Computed values

[ωB97M-V//ωB97X-D3(BJ)] gaseous As(NMe2), name: (dimethylamido)arsenic (remark: not checked against measurements; a ground state's spin is unsure): vertical IE = 7.05 eV, adiabatic IE = 6.82 eV, vertical electron affinity = 0.75 eV, adiabatic electron affinity EA_ad = 0.85 eV
[rev-vdW-DF2] interstitial B in the subsurface of Al/Ni-terminated NiAl(110), 1.4 B/nm², most stable site at a depth of 2.15–4.3 Å (remark: a whole plane shifted sideways, so it may depend on the slab's size): lowest of three vibrational eigenfrequencies with only the B atom free to move = 380 cm⁻¹, B vib. freq. (fixed host, 2nd highest of 3 modes) = 644 cm⁻¹, frozen-host frequency of the hardest of the three vibrational modes of the boron atom = 658 cm⁻¹